[r2SCAN] CuAu-ordered GaP0.5As0.5: a = 3.928 Å, unit-cell parameter c = 5.561 Å
[r2SCAN] B3 aluminum phosphide, Al-site Mg (MgAl), substitution level 1/16 (remark: doubtful: it includes the strain energy of another functional's geometry): ΔE_sub = 1.42 eV
[r2SCAN+rVV10] SnHfO3 (R-3) (remark: doubtful: it includes the strain energy of another functional's geometry): formation energy from the elements = -2.84 eV per atom
[PBEsol] Hf2Zr2TiAlN6 (C2, no. 5): atomic volume = 10.8 Å3/atom